Calculated properties

Crystal	Symmetry	Theory	Result
rhombohedral SnBi6Se10	R-3m, no. 166	r²SCAN+rVV10	E_above_hull 4 meV atom⁻¹; cohesion energy 3.13 eV atom⁻¹; mass per unit volume 7.34 g/cm3; heat of formation with spin-orbit effects included -0.349 eV atom⁻¹
orthorhombic V2NbTi2B6	Cmmm, no. 65	r2SCAN	interband ε_2 at 0.5 eV 62; interband ε_2 at 0.75 eV 46; interband ε_2 at 1 eV 37; interband ε_2 at 1.25 eV 30; interband ε_2 at 1.5 eV 25; interband ε_2 at 2 eV 21
rhombohedral Ga2CaP2	R-3m, no. 166	r2SCAN	bulk modulus K 71 GPa
tetragonal double perovskite WCdSr2O6	I4/m, no. 87	r2SCAN	Cd 4d electron count per atom (filled states) 9.9; centroid of the occupied Cd 4d PDOS (E_VBM = 0) -6.25 eV; W 5d electron count per atom (filled states) 3.0; centroid of the occupied W 5d PDOS (E_VBM = 0) -4.17 eV; O 2p electron count per atom (filled states) 5.1; centroid of the occupied O 2p PDOS (E_VBM = 0) -2.11 eV
monoclinic RhTaTi3	C2/m, no. 12	r2SCAN	V/N 16.2 Å^3/atom
trigonal BiSbTeO6	P-31c, no. 163	r2SCAN	m_e* 0.51 m₀
tetragonal AlFe4Ti3	P4/mmm, no. 123	r2SCAN	L* value 80; CIELAB red-green coordinate a* -1; b* -2; chroma (C*_ab) 2
cubic TaRbBr6	F-43m, no. 216	r²SCAN+rVV10	average atomic basin volume of rubidium from Bader analysis 28.4 Å³; average atomic basin volume of tantalum from Bader analysis 12.0 Å³; average atomic basin volume of bromine from Bader analysis 37.3 Å³